DFT results

wurtzite AlN (P63mc), Zn on Al's site next to a vacancy of Al, charge -1, spin 3/2, about Cs symmetry, nucleus: Al with 4 N at 1.87 to 1.89 Å, 3.75 Å from the atom with the most spin, mean of 2 alike; hybrid DFT (HSE06); aluminum-27 nuclear quadrupole coupling eQV_zz/h: -3.18 MHz; asymmetry parameter of the electric-field-gradient (EFG) tensor: 0.83; Voronoi atomic spin population ρ: 0.000 electrons; site-projected net spin of s character (PAW sphere): -0.003 electrons; PAW-sphere p spin population of the atom: -0.005 electrons; d-orbital spin population in the atom's PAW sphere: 0.004 electrons
theta-Al2O3, Hf on the Al site paired with Mg on the Al site, charge +1, spin 1/2, on the Al site with 6 O at a mean 1.93 Å and the Al site with 6 O at a mean 1.93 Å, about C1 symmetry, nucleus: Al with 4 O at 1.73 to 1.83 Å, 1.83 Å from the atom with the most spin; hybrid DFT (HSE06) (remark: HSE06, which gave the structure, may spread the hole too far); aluminum-27 nuclear quadrupole coupling eQV_zz/h: 10.2 MHz; asymmetry parameter of the electric-field-gradient (EFG) tensor: 0.38; Voronoi atomic spin population ρ: -0.004 electrons; site-projected net spin of s character (PAW sphere): -0.003 electrons; PAW-sphere p spin population of the atom: -0.005 electrons; d-orbital spin population in the atom's PAW sphere: 0.001 electrons